Simulation summary

compound & space group & system & functional & remark & result \\
\hline
Fe3CoPt5Ni3 & P2/m & neutral Ni vacancy (next to 1 Co, 4 Fe and 7 Pt), 24-atom cell & PBE & - & density of states within about 0.4 eV of the Fermi energy 0.867 states/eV per atom; near-EF spin polarization -44.62 %; net spin magnetization integrated over the cell 29.63 Bohr magnetons; largest atomic spin magnetic moment 3.192 Bohr magnetons \\
δ-WC & - & - & r2SCAN & - & density of states within about 0.4 eV of the Fermi energy 0.146 states/eV per atom \\
Hf4CN2 & No. 119 & Zr_Hf (4-fold site), 1 in 20 & r2SCAN & - & density of states within about 0.4 eV of the Fermi energy 0.457 states/eV per atom \\
Ti2SiGe & No. 10 & Si_Ti^{×}, under +1.5% of biaxial strain in the (001) plane (on the ordered crystal's own axes), 24-atom cell & LDA & - & density of states within about 0.4 eV of the Fermi energy 0.610 states/eV per atom \\
Sb & No. 12 & under +0.75% of biaxial strain in the (11-20) plane & r2SCAN & doubtful & density of states within about 0.4 eV of the Fermi energy 0.153 states/eV per atom \\
SnSi2CGe2 & No. 1 & Ga_Sn (next to 2 C and 2 Ge), 1 in 6 & r2SCAN & - & density of states within about 0.4 eV of the Fermi energy 0.107 states/eV per atom \\
Ti4Al2CN & No. 164 & - & LAK & - & density of states within about 0.4 eV of the Fermi energy 0.391 states/eV per atom \\
WMo3N4 & Fmm2 & O substituting for N (next to 5 Mo and 1 W), 1 in 12 & AM05 & - & density of states within about 0.4 eV of the Fermi energy 0.536 states/eV per atom \\
CoSi2 & No. 139 & under -0.8% of biaxial strain in the (001) plane & PBE & - & density of states within about 0.4 eV of the Fermi energy 0.348 states/eV per atom \\
Ta2NbAlCN3 & No. 25 & - & r2SCAN & - & density of states within about 0.4 eV of the Fermi energy 0.275 states/eV per atom \\
Mg2Ni3Ga & No. 166 & - & PBEsol & - & density of states within about 0.4 eV of the Fermi energy 0.548 states/eV per atom \\
PdNiSi2 & No. 11 & Pd_i^{×}, 32-atom cell & PBE & - & density of states within about 0.4 eV of the Fermi energy 0.308 states/eV per atom \\
ZrAs2 & No. 62 & Ge_As (7-fold site), 6.25% Ge & PBE & - & density of states within about 0.4 eV of the Fermi energy 0.226 states/eV per atom \\
HfZr2CN2 & No. 156 & S_N (next to 3 Hf and 3 Zr), 25% S & PBEsol & - & density of states within about 0.4 eV of the Fermi energy 0.340 states/eV per atom \\
PtSe2 & - & Bi substituting for Pt in a sheet, 25% Bi & PBEsol & - & density of states within about 0.4 eV of the Fermi energy 0.214 states/eV per atom \\
simple cubic Ge & - & Bi_Ge, 1 in 32 & BLYP & - & density of states within about 0.4 eV of the Fermi energy 0.466 states/eV per atom \\
CrTiS4 & No. 65 & V_Ti^{×}, 24-atom cell & vdW-DF-C09 & - & density of states within about 0.4 eV of the Fermi energy 0.607 states/eV per atom; near-EF spin polarization 40.14 %; net spin magnetization integrated over the cell 5.517 Bohr magnetons; largest atomic spin magnetic moment 2.030 Bohr magnetons \\
TaWTe4 & P-6m2 & Sb substituting for W, 1 in 4 & rev-vdW-DF2 & doubtful & density of states within about 0.4 eV of the Fermi energy 0.626 states/eV per atom \\
MoNiSi & F-43m & - & LDA & - & density of states within about 0.4 eV of the Fermi energy 1.456 states/eV per atom; largest atomic spin magnetic moment 0.000 Bohr magnetons \\
Li4RhH4 & No. 87 & Li_i^{×}, 36-atom cell & r2SCAN & - & density of states within about 0.4 eV of the Fermi energy 0.137 states/eV per atom \\
Pt10AuAlAsP & No. 25 & - & PBE & - & density of states within about 0.4 eV of the Fermi energy 0.468 states/eV per atom; Pt10AuAlP2–Pt10AuAlAs2 mixing energy (Pmmm endmembers as reference) 3.620 meV atom⁻¹ \\
rutile CrO2 & - & V_O^{×}, 24-atom cell & r2SCAN & - & density of states within about 0.4 eV of the Fermi energy 0.304 states/eV per atom; near-EF spin polarization 100 %; net spin magnetization integrated over the cell 18 Bohr magnetons; largest atomic spin magnetic moment 2.498 Bohr magnetons \\
SnGe & No. 51 & V_Sn^{×}, 32-atom cell & PBEsol & - & density of states within about 0.4 eV of the Fermi energy 0.237 states/eV per atom \\
TiWCS & No. 187 & O_S (next to 6 W), 1 in 8 & PBE & - & density of states within about 0.4 eV of the Fermi energy 0.431 states/eV per atom \\
Fe2SSe & No. 129 & Sb_Se, under +1.5% of biaxial strain in the (001) plane, 12.5% Sb & r2SCAN & doubtful & density of states within about 0.4 eV of the Fermi energy 0.691 states/eV per atom \\
Hf5C2N3 & No. 12 & S_N (site 2 of 2), 1 in 9 & PBEsol & - & density of states within about 0.4 eV of the Fermi energy 0.244 states/eV per atom \\
Ta2Si & No. 140 & Si_Ta^{×}, 24-atom cell & LAK & - & density of states within about 0.4 eV of the Fermi energy 0.504 states/eV per atom \\
hcp Cd & - & Sn_Cd, under +2% of biaxial strain in the (0001) plane, 1 in 36 & r2SCAN+rVV10 & - & density of states within about 0.4 eV of the Fermi energy 0.351 states/eV per atom \\
B1 HfN & - & C_N, 1 in 16 & r2SCAN & - & density of states within about 0.4 eV of the Fermi energy 0.281 states/eV per atom \\
Nb2CSn MAX phase & - & N_C, 12.5% N & LDA & - & density of states within about 0.4 eV of the Fermi energy 0.495 states/eV per atom \\
BaPd2PAs & No. 8 & - & PBE & - & density of states within about 0.4 eV of the Fermi energy 0.392 states/eV per atom \\
CoNiSi4 & No. 166 & Cu_Ni, 1 in 4 & PBE & - & density of states within about 0.4 eV of the Fermi energy 0.195 states/eV per atom \\